DFT results

r2SCAN+rVV10 gives F adsorbed on clean Si(100)-p(2×2) with tilted dimers, 16.9 atoms/nm² (1.18 nm² surface cell) (remark: a rebuilt layer, which a real surface needn't reach) a number of broken back bonds in the cell of 8.